K2ZrS3 (space group C2/c) by the Bethe-Salpeter equation (on r²SCAN's bands) → S1 exciton binding energy (BSE) 0.658 eV, energy offset ΔE of the lowest optically bright exciton from the lowest singlet state 0.000 meV, energy spacing from the lowest singlet exciton (S1) to the first nondark one 0.000 meV, total oscillator strength per unit volume of the lowest-energy bright exciton 0.50 per nm³, f_osc (first bright exciton, optimal polarization) 1.5 per nm³, energy of the lowest singlet exciton relative to the lowest triplet 64.3 meV